Task: estimate the LDA result for Pb2SnSSe2 (Imm2, #44).
Answer: computed energy gap 0.0 eV